Calculated properties

monoclinic (P21/c) HfO2 with Sr on 6.25% of the cation sites and Mo on 6.25% of the cation sites, stress-free, one quasi-random Hf28Sr2Mo2O64 cell
functional: r²SCAN+rVV10
average effective coordination number of Sr: 6.7
mean interatomic distance from Sr to its bonded neighbors: 2.365 Å
average effective coordination number of Hf: 6.6
mean interatomic distance from Hf to its bonded neighbors: 2.125 Å
average effective coordination number of Mo: 5.9
mean interatomic distance from Mo to its bonded neighbors: 1.956 Å